According to PBEsol on rescaled r2SCAN geometries, decohesion between adjacent (111) planes in Au1 Cu3 (Pm-3m) (L1₂ structure, cleaved between planes 2.16 Å apart, both faces terminated by mixed Cu–Au layers) (remark: not checked against measurements) has a relaxed work of separation (both faces together, in the 1×1 cell) of 2.83 J/m², a rigid work of separation (both faces together, unrelaxed) of 2.87 J/m² and a peak traction (in rigid separation, estimated at r2SCAN's peak opening) of 21.3 GPa.
At the DD-r2SCAN level, the Na–Hf complex (Na_i–Hf_Si) in α-quartz silicon dioxide (spin magnetic moments of 1 and 0 μB in charge states 0 and -1, respectively) (remark: one charge is never the lowest (negative U); one vibration describes it poorly; such barriers missed their lab check, and real ones can be far lower) shows a classical capture barrier from the configuration-coordinate curves (electron capture at charge 0) of 0.04 eV, a Marcus capture barrier (electron capture at charge 0) of 0.02 eV and a Marcus capture barrier (hole capture at charge -1) of 1.79 eV.
According to r2SCAN+rVV10//rev-vdW-DF2, adsorbed HF on Co/Si-terminated CoSi2(110) (remark: the same calculation in rev-vdW-DF2 missed its lab check) has an adsorption energy (negative if bound) of -0.29 eV.
According to HSE06 hybrid DFT, Li on Ga's site next to S on N's site in wurtzite GaN (P63mc) (net spin 1 μB at charge 0 and 0 μB at charge -1) (remark: such barriers missed their lab check, and real ones can be far lower) has a classical capture barrier from the configuration-coordinate curves (electron capture at charge 0) of 0.91 eV.
At the r2SCAN-D4//ωB97X-D3(BJ) level, gaseous Ni(CO)3(py) (name: tricarbonyl(pyridine)nickel) (remark: not checked against measurements) shows an adiabatic electron affinity (the anion is in loosely held pieces) of 0.86 eV and an anion vertical detachment energy (the anion is in loosely held pieces) of 1.78 eV.
At the ωB97X-D3(BJ) level, the TS of the protolysis Ta(NH2)3Cl2(g) + NH3(g) → Ta(NH2)4Cl(g) + HCl(g) (on the singlet potential energy surface) shows a H-Cl distance (forming bond) of 1.41 Å and a H-Cl Mayer bond order (forming bond) of 0.71.
According to RPBE on r2SCAN geometries, Ta replacing Ni in Ni2Si (dinickel silicide) (Pnma) (lowest-energy inequivalent site) (remark: not checked against measurements) has a solution energy (against bulk Ta and bulk Ni) of 0.98 eV.
At the DD-PBE0 on HSE06 geometries level, vanadium replacing Al in AlN (aluminum nitride) (charge +1, spin 1/2, about Cs symmetry, nucleus: Al with 4 N at 1.88 to 1.93 Å, 3.13 Å from the atom with the most spin, mean of 2 alike) (remark: sensitive to the k-mesh) shows a quadrupole coupling eQVzz/h of ²⁷Al of 3.43 MHz and a net spin on the atom (in its Voronoi cell) of 0.004 electrons.
At the harmonic transition-state theory on r2SCAN+rVV10//rev-vdW-DF2 level, the reaction Pt(CH2CHCH2)2* → Pt(CH2CHCH2)* + CH2CHCH2* on Si-terminated PtSi(011) (axes b < a < c) precovered with 5.7 I per nm² (lateral cell area: 1.58 nm²) (remark: the same calculation in rev-vdW-DF2 missed its lab check on clean surfaces' barriers; the surface itself rearranges; the layer rearranges into a higher form than its reference, and a lower one may exist; an adsorbed state may be short-lived; may be too fast, as any rise to the separated fragments isn't counted) shows a log10 of the forward rate constant in s⁻¹ (200 °C) of 10.5, a log10 of the forward rate constant in s⁻¹ (300 °C) of 11.0 and a log10 of the forward rate constant in s⁻¹ (400 °C) of 11.4.
At the r2SCAN molecular dynamics level, one impact of a neutral 50 eV Ar atom on hydroxylated monoclinic HfO2(-111) with 2.3 terminal OH and 2.3 bridging OH per nm², after 4.6 exchanges per nm² of OH for F (θ = 0°, impact point 0.1 Å from the uppermost Hf atom, impact parameter 1.88 Å to an F at +0.6 Å and 0.10 Å to an Hf at −0.4 Å relative to the top, T_s = 0 K, depth positive below the highest host atom, negative above) (remark: the pseudopotentials make the closest collision's repulsion too high; one trajectory, not a mean) shows a gain in potential energy (at 0.8 fs) of -0.02 eV, a gain in potential energy (at 5 fs) of -0.06 eV, a gain in potential energy (at 9.2 fs) of -0.06 eV, a gain in potential energy (at 13.4 fs) of 0.59 eV, a gain in potential energy (at 17.7 fs) of 8.37 eV and a gain in potential energy (at 22.7 fs) of 41.54 eV.
According to r2SCAN meta-GGA, Sn segregated to the coincidence interface between Mo(110) and Ru(0001) (solute coverage 1 atom per 1.05 nm², 15:16 coincidence cell, 24.7° rotation, Ru strained 3% and 0.9%) (remark: this method missed its lab check; an idealized interface, with no sites tried inside the Ru) has a Rice-Wang change in the work of separation per solute atom (negative if embrittling) (solute on the Mo fracture surface) of -1.93 eV and a change in the work of separation per area (solute on the Mo fracture surface) of -0.29 J/m².
According to r2SCAN meta-GGA, an O atom (neighbours In at 2.05 Å (which has 5 O), In at 2.06 Å (5 O), In at 2.14 Å (5 O); 2.54 Å from the defect) at an O vacancy with one H 3.5 Å away (charge -1; as H on metal; the missing O was bonded to 3 In and 1 Zn; the metals nearest to the vacant site are In at 1.9 Å, In at 2.2 Å, In at 2.2 Å, In at 2.4 Å and Zn at 2.9 Å) in a-InGaZnO (In:Ga:Zn = 4:2:3) (remark: such values missed their lab check; a learned potential made the glass; it may ionize in a larger cell; metals trap two of the electrons, and in HSE06 such forms are almost never as stable as charge +1) has a quadrupole coupling C_Q of ¹⁷O of 3.07 MHz and a field-gradient asymmetry η of 0.27.